Simulation summary

Q: What does DFT (r2SCAN) give for NbNi₆Sc in P6₃/mmc?
A: The V/N is 12 Å^3/atom.

Q: What does r2SCAN+rVV10 give for Ag2BeSiTe4 in I-42m?
A: The bulk modulus K is 52 GPa.

Q: What does DFT (r2SCAN) give for La₃O₆Sn in R3̄?
A: The net spin moment is 0.0 μ_B/atom.

Task: estimate the hybrid DFT (HSE06) result for ordered In₀.₂₅Ga₀.₇₅Sb in P4̄3m.
Answer: theoretical band gap 0.5 eV
In experiments on In0.25Ga0.75Sb (alloy, F-43m), the band gap is 0.5 eV (polycrystal, 300 K, electrical and optical).

Task: estimate the DFT (r2SCAN) result for Cr₂O₇Si₂ in C2/m.
Answer: shear modulus 89 GPa and Young's modulus (Y) 233 GPa

Q: What does RPBE give for the (001) surface of Ca2Pd5P2 in P4/mmm?
A: The ΔE_H (RPBE) is -0.024 eV, the DFT-RPBE CO adsorption energy is -0.40 eV and the H adsorption energy minus CO adsorption energy (RPBE) is 0.38 eV.

Task: estimate the DFT (r2SCAN) result for Cu4Mo5O17 in P-1.
Answer: separation between the self-trapped electron level and the bottom of the conduction band 0.53 eV and electron self-trapping energy 0.14 eV

Q: What does r2SCAN+rVV10 give for silver selenate in Fddd?
A: The shear modulus is 10 GPa and the Young's modulus (Y) is 30 GPa.